Simulation summary

Within PBEsol, K2NO8I (I-4m2) (remark: doubtful: the average over energy may be far from the value at the Fermi level itself, and can even change the other way) is found to have a density of states within about 0.4 eV of the Fermi level of 0.635 states/eV per atom. scheelite-type WPbO$_4$ (No. 88) was studied in PBEsol, where its mean electron mass equals 0.97 m_e. a (001)-oriented bcc Fe surface (No. 229) (d$_{slab}$ = 14.2 Å) was studied in PBEsol, where its density of states within about 0.2 eV of the Fermi level equals 1.127 states/eV per atom, its spin polarisation near the Fermi level equals -0.43 % and its largest spin moment on one atom equals 2.884 μB. A neutral Zr-on-Hf antisite in HfZr4 (P-6m2) (40-atom cell, Hf-rich) was studied in r2SCAN, where its defect formation energy equals 0.0 eV. A neutral Al monovacancy (4-fold site) in sillimanite (Al$_2$SiO$_5$) (32-atom supercell, referenced to the pure elements) was studied in PET-OMat-S (machine-learned potential), where its defect formation energy equals 12.4 eV. An isolated sheet of barium tetrafluorostannate (P4/nmm) (layer number N = 1) was studied in PBEsol, where its ionization energy equals 5.6 eV. tetragonal SiC (No. 119) (at a (001) biaxial strain of -1.2%) was studied in PBE, where its lattice constant a equals 3.060 Å and its lattice constant c equals 4.426 Å. Within PBEsol, the (100) surface of ZrO2 (P42/nmc) (5.4 Å film) is found to have a calculated band gap of 2.6 eV. Experiment gives bulk ZrO2 (tetragonal, P42/nmc) a band gap of 5.8 eV.